Computed values

Task: estimate the ensemble Monte Carlo (on r²SCAN's valleys corrected by HSE06) result for Li1 O8 Sb3 [P2₁/c] (bands: hse06, direction: fastest, kelvin: 300, field: 300, length: 50).
Answer: maximum of the electron velocity–field curve 2.29 10⁷ cm/s, applied field needed to bring electrons to 90% of their highest drift velocity 380 kV/cm, v_drift (electrons, F = 300 kV/cm) 1.85 10⁷ cm/s, ensemble-averaged electron energy at a field strength of 300 kV/cm 0.121 eV, average electron velocity over the first 50 nm at 300 kV/cm 1.79 10⁷ cm/s and μe along the field (Monte Carlo) 210 cm²/Vs

Q: What does ensemble Monte Carlo (on r²SCAN's valleys corrected by HSE06) give for As2 Ga1 In2 Li1 Se2 [P4̄m2] (bands: hse06, direction: fastest, kelvin: 300, field: 100, length: 50)?
A: The maximum of the electron velocity–field curve is 1.93 10⁷ cm/s, the applied field needed to bring electrons to 90% of their highest drift velocity is 13 kV/cm, the electric field at peak electron drift velocity is 17 kV/cm, the relative decrease in electron velocity between the peak-velocity field and twice that field is 34 %, the v_drift (electrons, F = 100 kV/cm) is 0.73 10⁷ cm/s and the ensemble-averaged electron energy at a field strength of 100 kV/cm is 0.941 eV.

Task: estimate the ensemble Monte Carlo (on r²SCAN's valleys corrected by HSE06, with an input set by hand) result for Ga1 In4 P5 [I4̄] (bands: hse06, direction: fastest, kelvin: 300, field: 100, length: 50, height: 1.2) (remark: with an input chosen by hand).
Answer: maximum of the electron velocity–field curve 2.52 10⁷ cm/s, applied field needed to bring electrons to 90% of their highest drift velocity 9.9 kV/cm, electric field at peak electron drift velocity 14 kV/cm, relative decrease in electron velocity between the peak-velocity field and twice that field 32 %, v_drift (electrons, F = 100 kV/cm) 0.91 10⁷ cm/s and ensemble-averaged electron energy at a field strength of 100 kV/cm 1.296 eV

Task: estimate the ensemble Monte Carlo (on r²SCAN's valleys corrected by HSE06) result for As2 In3 Li1 Se2 [P4̄m2] (bands: hse06, direction: fastest, kelvin: 300, field: 100, length: 50).
Answer: maximum of the electron velocity–field curve 2.01 10⁷ cm/s, applied field needed to bring electrons to 90% of their highest drift velocity 11 kV/cm, electric field at peak electron drift velocity 15 kV/cm, relative decrease in electron velocity between the peak-velocity field and twice that field 30 %, v_drift (electrons, F = 100 kV/cm) 0.67 10⁷ cm/s and ensemble-averaged electron energy at a field strength of 100 kV/cm 1.061 eV

Task: estimate the Monte Carlo on r²SCAN's valleys result for inverse spinel Mg₂SnO₄ [Imma] (bands: r2scan, direction: fastest, kelvin: 300, field: 100, length: 50).
Answer: maximum of the electron velocity–field curve 2.43 10⁷ cm/s, applied field needed to bring electrons to 90% of their highest drift velocity 450 kV/cm, electric field at peak electron drift velocity 620 kV/cm, relative decrease in electron velocity between the peak-velocity field and twice that field 26 %, v_drift (electrons, F = 100 kV/cm) 1.19 10⁷ cm/s and ensemble-averaged electron energy at a field strength of 100 kV/cm 0.055 eV

Task: estimate the ensemble Monte Carlo (on r²SCAN's valleys corrected by HSE06, with an input set by hand) result for In1 P1 (bands: hse06, direction: fastest, kelvin: 300, field: 100, length: 50, screening: 0.01185) (remark: with an input chosen by hand).
Answer: maximum of the electron velocity–field curve 2.33 10⁷ cm/s, applied field needed to bring electrons to 90% of their highest drift velocity 4.8 kV/cm, electric field at peak electron drift velocity 6.8 kV/cm, relative decrease in electron velocity between the peak-velocity field and twice that field 35 %, v_drift (electrons, F = 100 kV/cm) 0.72 10⁷ cm/s and ensemble-averaged electron energy at a field strength of 100 kV/cm 0.946 eV

Q: What does Monte Carlo on r²SCAN's valleys give for Ag1 Al1 Be2 Mg1 Te5 [P1] (bands: r2scan, direction: fastest, kelvin: 300, field: 100, length: 50)?
A: The maximum of the electron velocity–field curve is 0.83 10⁷ cm/s, the applied field needed to bring electrons to 90% of their highest drift velocity is 120 kV/cm, the relative decrease in electron velocity between the peak-velocity field and twice that field is 14 %, the v_drift (electrons, F = 100 kV/cm) is 0.70 10⁷ cm/s, the ensemble-averaged electron energy at a field strength of 100 kV/cm is 0.069 eV and the average electron velocity over the first 50 nm at 100 kV/cm is 0.69 10⁷ cm/s.

Q: What does Monte Carlo on r²SCAN's valleys give for Cd2 La1 Na1 S2 Te2 [R3̄m] (bands: r2scan, direction: fastest, kelvin: 300, field: 100, length: 50)?
A: The maximum of the electron velocity–field curve is 0.48 10⁷ cm/s, the applied field needed to bring electrons to 90% of their highest drift velocity is 170 kV/cm, the relative decrease in electron velocity between the peak-velocity field and twice that field is 17 %, the v_drift (electrons, F = 100 kV/cm) is 0.38 10⁷ cm/s, the ensemble-averaged electron energy at a field strength of 100 kV/cm is 0.129 eV and the average electron velocity over the first 50 nm at 100 kV/cm is 0.43 10⁷ cm/s.

Q: What does ensemble Monte Carlo (on r²SCAN's valleys corrected by HSE06) give for Ge5 O12 Sn1 [P3̄1m] (bands: hse06, direction: fastest, kelvin: 300, field: 300, length: 50)?
A: The maximum of the electron velocity–field curve is 2.85 10⁷ cm/s, the applied field needed to bring electrons to 90% of their highest drift velocity is 290 kV/cm, the electric field at peak electron drift velocity is 400 kV/cm, the relative decrease in electron velocity between the peak-velocity field and twice that field is 30 %, the v_drift (electrons, F = 300 kV/cm) is 2.60 10⁷ cm/s and the ensemble-averaged electron energy at a field strength of 300 kV/cm is 0.232 eV.

Q: What does ensemble Monte Carlo (on r²SCAN's valleys corrected by HSE06) give for Cd5P2I4 [Pm] (bands: hse06, direction: fastest, kelvin: 300, field: 100, length: 50)?
A: The maximum of the electron velocity–field curve is 1.04 10⁷ cm/s, the applied field needed to bring electrons to 90% of their highest drift velocity is 30 kV/cm, the electric field at peak electron drift velocity is 39 kV/cm, the relative decrease in electron velocity between the peak-velocity field and twice that field is 28 %, the v_drift (electrons, F = 100 kV/cm) is 0.65 10⁷ cm/s and the ensemble-averaged electron energy at a field strength of 100 kV/cm is 0.690 eV.

Task: estimate the ensemble Monte Carlo (on r²SCAN's valleys corrected by HSE06) result for Ge2 Li2 S5 [Pmm2] (bands: hse06, direction: fastest, kelvin: 300, field: 100, length: 50).
Answer: maximum of the electron velocity–field curve 1.85 10⁷ cm/s, applied field needed to bring electrons to 90% of their highest drift velocity 180 kV/cm, relative decrease in electron velocity between the peak-velocity field and twice that field 17 %, v_drift (electrons, F = 100 kV/cm) 1.23 10⁷ cm/s, ensemble-averaged electron energy at a field strength of 100 kV/cm 0.059 eV and average electron velocity over the first 50 nm at 100 kV/cm 1.18 10⁷ cm/s

Q: What does ensemble Monte Carlo (on r²SCAN's valleys corrected by HSE06) give for CuAu-ordered AgInS₂ (bands: hse06, direction: fastest, kelvin: 300, field: 100, length: 50)?
A: The maximum of the electron velocity–field curve is 1.99 10⁷ cm/s, the applied field needed to bring electrons to 90% of their highest drift velocity is 28 kV/cm, the electric field at peak electron drift velocity is 37 kV/cm, the relative decrease in electron velocity between the peak-velocity field and twice that field is 29 %, the v_drift (electrons, F = 100 kV/cm) is 1.19 10⁷ cm/s and the ensemble-averaged electron energy at a field strength of 100 kV/cm is 0.922 eV.

Q: What does ensemble Monte Carlo (on r²SCAN's valleys corrected by HSE06, with an input set by hand) give for As4 Be1 Mg1 Si2 [I4̄] (bands: hse06, direction: fastest, kelvin: 300, field: 100, length: 50, height: 0.01) (remark: with an input chosen by hand)?
A: The maximum of the electron velocity–field curve is 0.76 10⁷ cm/s, the applied field needed to bring electrons to 90% of their highest drift velocity is 61 kV/cm, the relative decrease in electron velocity between the peak-velocity field and twice that field is 4 %, the v_drift (electrons, F = 100 kV/cm) is 0.75 10⁷ cm/s, the ensemble-averaged electron energy at a field strength of 100 kV/cm is 0.128 eV and the average electron velocity over the first 50 nm at 100 kV/cm is 0.79 10⁷ cm/s.

Task: estimate the Monte Carlo on r²SCAN's valleys result for Al2 Mg1 Se4 [I4̄] (bands: r2scan, direction: fastest, kelvin: 300, field: 100, length: 50).
Answer: maximum of the electron velocity–field curve 1.16 10⁷ cm/s, applied field needed to bring electrons to 90% of their highest drift velocity 120 kV/cm, relative decrease in electron velocity between the peak-velocity field and twice that field 18 %, v_drift (electrons, F = 100 kV/cm) 0.98 10⁷ cm/s, ensemble-averaged electron energy at a field strength of 100 kV/cm 0.079 eV and average electron velocity over the first 50 nm at 100 kV/cm 0.94 10⁷ cm/s

Task: estimate the ensemble Monte Carlo (on r²SCAN's valleys corrected by HSE06) result for MgZnO2 [R-3m] (remark: still rising where the simulation ends).
Answer: maximum of the electron velocity–field curve 2.58 10⁷ cm/s

Q: What does ensemble Monte Carlo (on r²SCAN's valleys corrected by HSE06, with an input set by hand) give for Cd1 Mg1 S2 [I4̄2d] (bands: hse06, direction: fastest, kelvin: 300, field: 100, length: 50, alpha: 0.28) (remark: with an input chosen by hand)?
A: The maximum of the electron velocity–field curve is 1.81 10⁷ cm/s, the applied field needed to bring electrons to 90% of their highest drift velocity is 81 kV/cm, the electric field at peak electron drift velocity is 100 kV/cm, the relative decrease in electron velocity between the peak-velocity field and twice that field is 36 %, the v_drift (electrons, F = 100 kV/cm) is 1.82 10⁷ cm/s and the ensemble-averaged electron energy at a field strength of 100 kV/cm is 0.462 eV.

Q: What does ensemble Monte Carlo (on r²SCAN's valleys corrected by HSE06) give for Ge1 O8 Sn3 [Immm]?
A: The maximum of the electron velocity–field curve is 2.88 10⁷ cm/s, the average electron velocity over the first 50 nm at 300 kV/cm is 2.70 10⁷ cm/s and the v_drift (electrons, F = 300 kV/cm) is 2.82 10⁷ cm/s.

Q: What does ensemble Monte Carlo (on r²SCAN's valleys corrected by HSE06, with an input set by hand) give for Ga1 Hg1 Li1 Te3 [C222₁] (bands: hse06, direction: fastest, kelvin: 300, field: 100, length: 50, height: 0.8) (remark: with an input chosen by hand)?
A: The maximum of the electron velocity–field curve is 1.15 10⁷ cm/s, the applied field needed to bring electrons to 90% of their highest drift velocity is 16 kV/cm, the electric field at peak electron drift velocity is 21 kV/cm, the relative decrease in electron velocity between the peak-velocity field and twice that field is 31 %, the v_drift (electrons, F = 100 kV/cm) is 0.51 10⁷ cm/s and the ensemble-averaged electron energy at a field strength of 100 kV/cm is 0.823 eV.

Q: What does ensemble Monte Carlo (on r²SCAN's valleys corrected by HSE06) give for Be6As2Se3 [I-4m2] (bands: hse06, direction: fastest, kelvin: 300, field: 100, length: 50)?
A: The maximum of the electron velocity–field curve is 1.63 10⁷ cm/s, the applied field needed to bring electrons to 90% of their highest drift velocity is 58 kV/cm, the relative decrease in electron velocity between the peak-velocity field and twice that field is 16 %, the v_drift (electrons, F = 100 kV/cm) is 1.63 10⁷ cm/s, the ensemble-averaged electron energy at a field strength of 100 kV/cm is 0.126 eV and the average electron velocity over the first 50 nm at 100 kV/cm is 1.63 10⁷ cm/s.

Task: estimate the ensemble Monte Carlo (on r²SCAN's valleys corrected by HSE06) result for Be2 Ge1 O4 [I4̄2d] (bands: hse06, direction: fastest, kelvin: 300, field: 100, length: 50).
Answer: maximum of the electron velocity–field curve 2.21 10⁷ cm/s, applied field needed to bring electrons to 90% of their highest drift velocity 760 kV/cm, electric field at peak electron drift velocity 1200 kV/cm, relative decrease in electron velocity between the peak-velocity field and twice that field 22 %, v_drift (electrons, F = 100 kV/cm) 0.99 10⁷ cm/s and ensemble-averaged electron energy at a field strength of 100 kV/cm 0.058 eV

Q: What does ensemble Monte Carlo (on r²SCAN's valleys corrected by HSE06) give for In5 P6 Tl1 [P31m] (bands: hse06, direction: fastest, kelvin: 300, field: 100, length: 50)?
A: The maximum of the electron velocity–field curve is 2.56 10⁷ cm/s, the applied field needed to bring electrons to 90% of their highest drift velocity is 7.3 kV/cm, the electric field at peak electron drift velocity is 10 kV/cm, the relative decrease in electron velocity between the peak-velocity field and twice that field is 36 %, the v_drift (electrons, F = 100 kV/cm) is 0.71 10⁷ cm/s and the ensemble-averaged electron energy at a field strength of 100 kV/cm is 0.778 eV.

Task: estimate the ensemble Monte Carlo (on r²SCAN's valleys corrected by HSE06) result for Cu2MgSiSe4 [Pmn21].
Answer: maximum of the electron velocity–field curve 1.38 10⁷ cm/s, average electron velocity over the first 50 nm at 100 kV/cm 2.19 10⁷ cm/s and v_drift (electrons, F = 100 kV/cm) 0.83 10⁷ cm/s

Task: estimate the ensemble Monte Carlo (on r²SCAN's valleys corrected by HSE06) result for MgZnS2 [P-4m2] (bands: hse06, direction: fastest, kelvin: 300, field: 100, length: 50).
Answer: maximum of the electron velocity–field curve 1.60 10⁷ cm/s, applied field needed to bring electrons to 90% of their highest drift velocity 92 kV/cm, electric field at peak electron drift velocity 120 kV/cm, relative decrease in electron velocity between the peak-velocity field and twice that field 32 %, v_drift (electrons, F = 100 kV/cm) 1.52 10⁷ cm/s and ensemble-averaged electron energy at a field strength of 100 kV/cm 0.141 eV